{"compound": "NbCrSi", "space_group": "P-62m", "method": "DFT-r2SCAN", "average frequency weighted by the Nb partial VDOS [cm^-1]": 179, "average frequency weighted by the Cr partial VDOS [cm^-1]": 234, "average frequency weighted by the Si partial VDOS [cm^-1]": 351}
{"compound": "Sb4Se3", "space_group": "R-3m", "method": "r²SCAN+rVV10", "average frequency weighted by the Sb partial VDOS [cm^-1]": 99, "average frequency weighted by the Se partial VDOS [cm^-1]": 112}
{"compound": "NaTiVS4", "space_group": "Cm", "method": "DFT-r2SCAN", "arithmetic mean of the phonon frequencies [cm^-1]": 216, "ΘD from the first moment of the phonon DOS [K]": 414, "maximum phonon gap width Δω_max [cm^-1]": 0, "E_ZPE [meV atom⁻¹]": 40.1, "cV(298 K) [J/(g K)]": 0.631}
{"compound": "Ti2FeNiSb2", "space_group": "R3m", "method": "DFT-r2SCAN", "average frequency weighted by the Ti partial VDOS [cm^-1]": 233, "average frequency weighted by the Fe partial VDOS [cm^-1]": 253, "average frequency weighted by the Ni partial VDOS [cm^-1]": 207, "average frequency weighted by the Sb partial VDOS [cm^-1]": 160}
{"compound": "Ba2Nb15O32", "space_group": "R-3", "method": "DFT-r2SCAN", "average frequency weighted by the Ba partial VDOS [cm^-1]": 68, "average frequency weighted by the Nb partial VDOS [cm^-1]": 232, "average frequency weighted by the O partial VDOS [cm^-1]": 418}
{"compound": "LaRu2Al2B", "space_group": "P4/mmm", "method": "DFT-r2SCAN", "average frequency weighted by the La partial VDOS [cm^-1]": 106, "average frequency weighted by the Ru partial VDOS [cm^-1]": 186, "average frequency weighted by the Al partial VDOS [cm^-1]": 284, "average frequency weighted by the B partial VDOS [cm^-1]": 530}
{"compound": "ordered Hg0.75Cd0.25Te", "space_group": "Pmn2_1", "method": "r²SCAN+rVV10", "average frequency weighted by the Hg partial VDOS [cm^-1]": 58, "average frequency weighted by the Cd partial VDOS [cm^-1]": 93, "average frequency weighted by the Te partial VDOS [cm^-1]": 108}
{"compound": "Nb4O5", "space_group": "P42/nmc", "method": "DFT-r2SCAN", "arithmetic mean of the phonon frequencies [cm^-1]": 359, "ΘD from the first moment of the phonon DOS [K]": 689, "maximum phonon gap width Δω_max [cm^-1]": 24, "E_ZPE [meV atom⁻¹]": 66.8, "cV(298 K) [J/(g K)]": 0.382}